Calculated properties

When a single interstitial Mg atom in a-Ga₂O₃ (in charge state +2, EF = (E_VBM + E_CBM)/2, averaged over the most favourable site per cell) is calculated with PBEsol on r2SCAN geometries (remark: not checked against measurements; a learned potential made the glass), the solution energy relative to bulk Mg is -4.84 eV and the formation energy with μ_Mg set to the energy of an isolated Mg atom is -6.55 eV. When the V_Ru–F complex in RuO₂ (ruthenium dioxide) (P4₂/mnm) (F in a Ru vacancy surrounded by 2 Ru and 2 O, O host atoms displaced from ideal sites, vacancy creation included, F supplied by HF decomposition to H₂, removed Ru to pure Ru) is calculated with RPBE on rescaled r2SCAN geometries (remark: not checked against measurements; run without spin, though r2SCAN would give the crystal moments), the energy of solution ΔE_sol (ZPE not included) is 5.32 eV and the ΔE_sol (with r2SCAN ZPE correction) is 5.28 eV. When a Pt-for-Mo substitution (Pt_{Mo}) in Mo₃Si (trimolybdenum silicide) (Pm3̄n) is calculated with DFT (r2SCAN) (remark: not checked against measurements), the Pt impurity formation energy, referenced to bulk Pt and bulk Mo is 1.29 eV. When a vanadium-for-Ni substitution in Ni₃Si (trinickel silicide) (Pm3̄m) (chemical-potential range limited by precipitation of the pure elements or by vacancies forming spontaneously, without other compounds as competing phases) is calculated with PBEsol on r2SCAN geometries (remark: not checked against measurements), the solution energy of V under Ni-rich conditions, relative to bulk V is 0.68 eV and the solution energy of V under Si-rich conditions, relative to bulk V is -0.02 eV. We ran HSE06 on r2SCAN geometries on an extra Ni atom in borophosphosilicate glass with 3 B and 2 P per 14 Si (in charge state +2, EF = (E_VBM + E_CBM)/2, averaged over the most favourable site per cell) (remark: not checked against measurements; the glass is a bond-switching model) and found that its formation energy with μ_Ni set to the energy of an isolated Ni atom is -1.60 eV. We ran RPBE on r2SCAN geometries on interstitial Pt in TiSi (Pnma) (remark: not checked against measurements; it pushes an atom of Si off its site) and found that its solution energy of Pt relative to bulk Pt is 2.67 eV. When an extra W atom in amorphous W50Si20N30 (relaxed from the largest voids, mean over sites) is calculated with RPBE on r2SCAN geometries (remark: not checked against measurements; a learned potential made the glass; an estimate, as the glass settled further at some sites), the solution energy relative to bulk W is 0.71 eV. When a Si-for-Mo substitution (Si_{Mo}) in Mo₂C (dimolybdenum carbide) (Pbcn) (chemical-potential range limited by precipitation of the pure elements or by vacancies forming spontaneously, without other compounds as competing phases) is calculated with optB86b-vdW on r2SCAN geometries (remark: not checked against measurements), the solution energy of Si under Mo-rich conditions, relative to bulk Si is 1.90 eV and the solution energy of Si under C-rich conditions, relative to bulk Si is 1.62 eV. When a Sb-for-Al substitution (Sb_{Al}) in RuAl (ruthenium aluminide) (Pm3̄m) (chemical-potential range limited by precipitation of the pure elements or by vacancies forming spontaneously, without other compounds as competing phases) is calculated with RPBE on r2SCAN geometries (remark: not checked against measurements), the solution energy of Sb under Ru-rich conditions, relative to bulk Sb is -0.19 eV and the solution energy of Sb under Al-rich conditions, relative to bulk Sb is 1.07 eV. We ran rev-vdW-DF2 on r2SCAN+rVV10 geometries on one He atom in Hf₂Si₂O₅N₂ glass (at the minimum-energy site of one simulation cell, centre 2.55 Å from the closest atom of the guest-free glass, closest contact He···O = 2.59 Å) (remark: not checked against measurements; a learned potential made the glass; a structure isn't fully relaxed) and found that its insertion energy (from the gas phase, negative when bound) is 0.09 eV. When a Ca-for-Pd substitution (Ca_{Pd}) in Pd₂Si (palladium silicide) (P6̄2m) (most favorable crystallographically distinct site, rich conditions limited only by the pure elements or spontaneous vacancies, no other intermetallics or compounds included) is calculated with DFT (r2SCAN) (remark: not checked against measurements), the solution energy of Ca under Pd-rich conditions, relative to bulk Ca is 0.03 eV and the solution energy of Ca under Si-rich conditions, relative to bulk Ca is -1.01 eV. We ran optB86b-vdW on r2SCAN geometries on a Re-for-Si substitution (Re_{Si}) in TaSi₂ (tantalum disilicide) (P6₂22) (chemical-potential range limited by precipitation of the pure elements or by vacancies forming spontaneously, without other compounds as competing phases) (remark: not checked against measurements) and found that its solution energy of Re under Ta-rich conditions, relative to bulk Re is 1.56 eV and its solution energy of Re under Si-rich conditions, relative to bulk Re is 2.24 eV. We ran PBEsol on r2SCAN geometries on a single interstitial Ag atom in a-GeSe (in charge state -1, EF = (E_VBM + E_CBM)/2, averaged over the most favourable site per cell) (remark: not checked against measurements; a learned potential made the glass) and found that its solution energy relative to bulk Ag is -0.11 eV and its formation energy with μ_Ag set to the energy of an isolated Ag atom is -3.20 eV. When a Zr-for-Al substitution (Zr_{Al}) in Al₃Sc (scandium trialuminide) (Pm3̄m) is calculated with DFT (r2SCAN) (remark: not checked against measurements), the Zr impurity formation energy, referenced to bulk Zr and bulk Al is 1.16 eV. We ran optB86b-vdW on r2SCAN geometries on Ir on Au's site in AuAl2 (Fm-3m) (rich limits set by the pure elements or spontaneous vacancies, ignoring other compounds) (remark: not checked against measurements) and found that its solution energy of Ir under Au-rich conditions, relative to bulk Ir is -1.10 eV and its solution energy of Ir under Al-rich conditions, relative to bulk Ir is -2.42 eV. When Ti on Al's site in NbAl3 (I4/mmm) (the lowest of the inequivalent sites, rich limits set by the pure elements or spontaneous vacancies, ignoring other compounds) is calculated with PBEsol on r2SCAN geometries (remark: not checked against measurements), the solution energy of Ti under Nb-rich conditions, relative to bulk Ti is -0.05 eV and the solution energy of Ti under Al-rich conditions, relative to bulk Ti is 0.52 eV. When one N2 molecule in Ga₂O₃ glass (at the minimum-energy site of one simulation cell, centre 2.36 Å from the closest atom of the guest-free glass, closest contact N···O = 2.37 Å) is calculated with PBE0-D3(BJ) on r2SCAN+rVV10 geometries (remark: not checked against measurements; a learned potential made the glass), the insertion energy (from the gas phase, negative when bound) is 0.89 eV. We ran RPBE on r2SCAN geometries on Cd on Si's site in IrSi (Pnma) (rich limits set by the pure elements or spontaneous vacancies, ignoring other compounds) (remark: not checked against measurements) and found that its solution energy of Cd under Ir-rich conditions, relative to bulk Cd is 1.46 eV and its solution energy of Cd under Si-rich conditions, relative to bulk Cd is 2.79 eV. When a single interstitial Sn atom in a-Zr₄₁Si₁₁N₄₈ (optimized from starting points in the largest free-volume pockets, avg. over sites) is calculated with DFT (r2SCAN) (remark: not checked against measurements; a learned potential made the glass), the solution energy relative to bulk Sn is 1.23 eV. We ran PBEsol on r2SCAN geometries on an extra B atom in amorphous Ta75Si25 (relaxed from the largest voids, mean over sites) (remark: not checked against measurements; a learned potential made the glass) and found that its solution energy relative to bulk B is -0.74 eV. When Cd on Mo's site in MoN (Pnma) (rich limits set by the pure elements or spontaneous vacancies, ignoring other compounds) is calculated with RPBE on r2SCAN geometries (remark: not checked against measurements; the perfect host can distort, which makes this less sure), the solution energy of Cd under Mo-rich conditions, relative to bulk Cd is 3.23 eV and the solution energy of Cd under N-rich conditions, relative to bulk Cd is 2.79 eV. We ran DFT (r2SCAN) on the B interstitial (Bᵢ) in HfC (hafnium carbide) (Fm3̄m) (most favorable B site, 3 C + 1 Hf coordination, μ_B = μ(α-rhombohedral B)) (remark: not checked against measurements) and found that its energy of solution ΔE_sol (ZPE not included) is 2.96 eV. When an extra W atom in amorphous LaAlO3 (charge +4, Fermi level at mid-gap, mean over cells' lowest sites) is calculated with HSE06 on r2SCAN geometries (remark: not checked against measurements; a learned potential made the glass), the formation energy with μ_W set to the energy of an isolated W atom is -6.59 eV. We ran r2SCAN+rVV10 on rescaled r2SCAN geometries on the V_Nb–N complex in NbC (niobium carbide) (Fm3̄m) (N with 5 Nb in its coordination shell, host C pushed out of the lattice sites, energy to create the vacancy included, N supplied by N₂ gas, Nb removed to a pure Nb reservoir) (remark: not checked against measurements; the defect's cell may have distorted, which slightly raises its energy) and found that its energy of solution ΔE_sol (ZPE not included) is 4.52 eV and its ΔE_sol (with r2SCAN ZPE correction) is 4.53 eV. When a Fe-for-Ta substitution (Fe_{Ta}) in Ta₂C (tantalum hemicarbide) (P3̄m1) is calculated with PBEsol on r2SCAN geometries (remark: not checked against measurements), the Fe impurity formation energy, referenced to bulk Fe and bulk Ta is 2.25 eV. When an extra Mo atom in densified amorphous SiO2 (charge +1, Fermi level at mid-gap, mean over cells' lowest sites) is calculated with DD-PBE0 on r2SCAN geometries (remark: not checked against measurements; the glass is a bond-switching model), the formation energy with μ_Mo set to the energy of an isolated Mo atom is -1.64 eV. When a Bi-for-Nb substitution (Bi_{Nb}) in Nb₂N (diniobium nitride) (P3̄1m) (chemical-potential range limited by precipitation of the pure elements or by vacancies forming spontaneously, without other compounds as competing phases) is calculated with optB86b-vdW on r2SCAN geometries (remark: not checked against measurements), the solution energy of Bi under Nb-rich conditions, relative to bulk Bi is 4.69 eV and the solution energy of Bi under N-rich conditions, relative to bulk Bi is 3.12 eV. When Al on B's site in NbB2 (P6/mmm) is calculated with RPBE on r2SCAN geometries (remark: not checked against measurements), the Al impurity formation energy, referenced to bulk Al and bulk B is 3.65 eV. We ran PBEsol on rescaled r2SCAN geometries on the V_Nb–C complex in NbSi₂ (niobium disilicide) (P6₂22) (C coordinated by 4 Si, vacancy formation energy included, C from CH₄ releasing H₂, removed Nb referenced to elemental Nb) (remark: not checked against measurements) and found that its energy of solution ΔE_sol (ZPE not included) is 7.05 eV and its ΔE_sol (with r2SCAN ZPE correction) is 6.49 eV. When an extra Mo atom in amorphous TaC (relaxed from the largest voids, mean over sites) is calculated with RPBE on r2SCAN geometries (remark: not checked against measurements; a learned potential made the glass; an estimate, as the glass settled further at some sites; the glass settled further at some sites), the solution energy relative to bulk Mo is -0.30 eV. We ran DFT (r2SCAN) on a Sn-for-C substitution (Sn_{C}) in TiC (titanium carbide) (Fm3̄m) (remark: not checked against measurements) and found that its solution energy of Sn relative to bulk Sn and diamond is 6.87 eV. When O trapped at a vacancy of Ti in Ti2AlN (P63/mmc) (O next to 3 Al and 1 Ti, including the vacancy's formation, O taken from H2O with release of H2, removed Ti referred to the pure element) is calculated with r2SCAN+rVV10 on rescaled r2SCAN geometries (remark: not checked against measurements), the energy of solution ΔE_sol (ZPE not included) is 2.21 eV and the ΔE_sol (with r2SCAN ZPE correction) is 2.00 eV.